Simulation summary

[r²SCAN] Hf₃Nb₃Ge₂Si (space group P6̄2m), at the lattice parameters of Ti₃Nb₃Ge₂Si: reflectance at 589 nm = 57.76 %, optical constant n at 589 nm = 4.399, k (589 nm) = 3.537, optical constant n at 193 nm = 1.555, k (193 nm) = 2.311
[GGA-PBEsol] Pb₃ZnTe₄ (space group P4̄3m): reflectance at 589 nm = 35.19 %, optical constant n at 589 nm = 3.296, k (589 nm) = 1.374, optical constant n at 193 nm = 1.042, k (193 nm) = 1.553
[GGA-PBEsol] In₅BAs₆ (space group Pm), (001) in-plane biaxial strain of +2%, no out-of-plane cell relaxation: reflectance at 589 nm = 40.48 %, optical constant n at 589 nm = 3.893, k (589 nm) = 1.491, optical constant n at 193 nm = 0.960, k (193 nm) = 2.291
[rev-vdW-DF2] SnZrSe4 (space group C2/m): reflectance at 589 nm = 29.99 %, optical constant n at 589 nm = 2.742, k (589 nm) = 1.289, optical constant n at 193 nm = 1.185, k (193 nm) = 2.332
[r²SCAN] MgAg2F8 (space group I422), on the lattice of MgCu2F8: reflectance at 589 nm = 18.14 %, optical constant n at 589 nm = 2.329, k (589 nm) = 0.545, optical constant n at 193 nm = 0.747, k (193 nm) = 0.352
[r²SCAN] AuCu₅P (space group P4/mmm): reflectance at 589 nm = 63.71 %, optical constant n at 589 nm = 1.939, k (589 nm) = 3.568, k (193 nm) = 1.636
[GGA-PBEsol] BaCu₂SiTe₄ (space group I222): reflectance at 589 nm = 38.61 %, optical constant n at 589 nm = 3.994, k (589 nm) = 1.041, optical constant n at 193 nm = 1.304, k (193 nm) = 2.133
[GGA-PBEsol] Mg₄Pt₂GaSn (space group P6̄m2): reflectance at 589 nm = 53.27 %, optical constant n at 589 nm = 3.052, k (589 nm) = 3.116, optical constant n at 193 nm = 1.162, k (193 nm) = 1.884
[HSE06+BSE] SrPbMgH6 (space group P3m1), +3.6% shear strain between [0001] and [1-100]: reflectance at 589 nm = 25.87 %, optical constant n at 589 nm = 3.070
[r²SCAN] NbCo2Ag (space group P4/mmm), P4/mmm order with 33% unlike pairs: reflectance at 589 nm = 61.06 %, optical constant n at 589 nm = 3.349, k (589 nm) = 3.935, optical constant n at 193 nm = 1.328, k (193 nm) = 2.247
[r²SCAN] Ag2HgGeTe4 (space group Pmn21): reflectance at 589 nm = 33.40 %, optical constant n at 589 nm = 3.405, k (589 nm) = 1.023, optical constant n at 193 nm = 1.494, k (193 nm) = 1.913
[r²SCAN] YLu₂Au₃ (space group P4/mmm) (remark: doubtful: two programs disagree under PBEsol): reflectance at 589 nm = 55.21 %, optical constant n at 589 nm = 1.238, optical constant n at 193 nm = 1.892
[GGA-PBEsol] Ta₂MoO₈ (space group Cmm2) (remark: doubtful: two programs disagree under PBEsol): reflectance at 589 nm = 25.43 %, optical constant n at 589 nm = 3.033, k (193 nm) = 1.150
[N12] ZrAgGe (space group P4/nmm): reflectance at 589 nm = 47.24 %, optical constant n at 589 nm = 3.533, k (589 nm) = 2.497, optical constant n at 193 nm = 1.537, k (193 nm) = 2.389
[GGA-PBEsol] In₄NSb₃ (space group Pmm2): reflectance at 589 nm = 41.89 %, optical constant n at 589 nm = 3.973, k (589 nm) = 1.618, optical constant n at 193 nm = 0.879, k (193 nm) = 2.125
[mTASK] SrCaRu₂O₆ (space group P4/mmm), at the lattice parameters of SrCaSn₂O₆: reflectance at 589 nm = 14.69 %, optical constant n at 589 nm = 1.152, k (589 nm) = 0.878, optical constant n at 193 nm = 1.675, k (193 nm) = 1.000